First-principles data

compound; space group; theory; energy offset between the first and second valence bands [eV]
Cs2Ce2SnSe6; C2/m; r2SCAN+rVV10; 0.84
RbAgTiBr6; P312; r2SCAN+rVV10; 0.00
C15H21BrO2; P2_1; r2SCAN+rVV10; 0.00
LiCuP2O6; C2/c; r²SCAN; 0.43